DFT results

With DFT-PBEsol, we obtain for CuCo3WTa (space group R3m) a DOS within ~0.2 eV of EF of 1.343 states/eV per atom, a DOS spin polarization near EF of 3.16 % and a largest single-site spin moment (m_max) of 0.114 Bohr magnetons.